When the band of the bend of NH bonded to N and two Ru (the higher in wavenumber of 2 such; one mode per cell) at the reacting site after the step N2H4 → NHNH2* + H* (N2H4 dissociates at a bond to H) on bare Ru(0001) (1.0 nm² cell) is calculated with GGA-PBEsol (remark: not checked against measurements; the product may have lower forms), the infrared intensity per cell for polarization perpendicular to the surface is 0.0 km/mol.
We ran GGA-PBEsol on the band of the bend of GeH bonded to three Si (mixed with the bend of GeH bonded to Ge and two Si; 2 modes per cell) at the reacting site before the step Si-H* + MoO2Cl2 → Si-MoO2Cl* + HCl on H-terminated Si0.5Ge0.5(100)-(2×1) (one H per dimer atom) (cell area 1.2 nm²) (remark: not checked against measurements; one random arrangement of the alloy) and found that its infrared intensity per cell for polarization perpendicular to the surface is 0.2 km/mol.
We ran rev-vdW-DF2 on the band of the N-H stretch of NH2 bonded to Hf and Si (the higher in wavenumber of 2 such; one mode per cell) at the reacting site after the step N-H* + HfCl4 → N-HfCl3* + HCl on α-cristobalite SiO2(101) with 4.9 NH2 per nm² (1.6 nm² cell) (remark: not checked against measurements; one of several forms of this termination; the product may have lower forms) and found that its infrared intensity per cell for polarization perpendicular to the surface is 9.2 km/mol.
When the band of the wag of NH2 bonded to Si (mixed with the Si-N stretch of NH2 bonded to Si; the lower in wavenumber of 2 such; one mode per cell) at the reacting site after the step N-H* + MoO2Cl2 → N-MoO2Cl* + HCl on (2×1)-reconstructed Si(100) surface with each dimer capped by one NH2 and one H and all NH2 on the same side of the row (cell area 1.2 nm²) is calculated with rev-vdW-DF2 (remark: not checked against measurements; the product may have lower forms), the infrared intensity per cell for polarization perpendicular to the surface is 47 km/mol.
We ran rev-vdW-DF2 on the band of the Si-N stretch of NH2 bonded to Si (mixed with the motion of the slab's own bonds; one mode per cell) at the reacting site before the step N-MoF5* + N2H4 → N-MoF4(NHNH2)* + HF (earlier: MoF6 binds at N-H and loses F as HF; one surface proton had also moved) on β-Si3N4(0001) with 6.0 NH2/nm² and 6.0 NH/nm² (cell area 1.5 nm²) (remark: not checked against measurements; less sure, as it couples to atoms that were held) and found that its infrared intensity per cell for polarization perpendicular to the surface is 14 km/mol.
When the band of the Hf-O stretch of OH bonded to Hf (one mode per cell) at the reacting site after the step O-H* + HfI4 → O-HfI3* + HI on (-111) facet of monoclinic HfO2 hydroxylated to 2.3 terminal and 2.3 bridging OH sites per nm² (cell area 1.3 nm²) is calculated with GGA-PBEsol (remark: not checked against measurements; the product may have lower forms; rough, from few k-points), the IR intensity per cell summed over both in-plane directions is 67 km/mol.
We ran GGA-PBEsol on the band of the rock of CH3 bonded to Si (the 3rd highest in wavenumber of 3 such; one mode per cell) at the reacting site after the step O-H* + SiMe3Cl → O-SiMe3* + HCl on hydroxylated α-Al2O3(0001) slab bearing 15.3 bridging OH per square nanometer of surface (cell area 1.4 nm²) (remark: not checked against measurements; the product may have lower forms) and found that its infrared intensity per cell for polarization perpendicular to the surface is 0.2 km/mol.
We ran r²SCAN+rVV10 on the band of the Si-H stretch of SiH2 bonded to two Ge (4 modes per cell) at the reacting site before the step H* + H* → H2(g) (with both atoms from the first of two neighbouring top atoms that aren't dimerised (SiH-H and SiH-H); each site atom also has an outer H) on H-covered Ge(001)-2×1, with its top layer of Si (cell area 2.6 nm²) (remark: not checked against measurements; this method's intensities are noisy on Si and Ge, and weak ones by twofold or more) and found that its infrared intensity per cell for polarization perpendicular to the surface is 37 km/mol.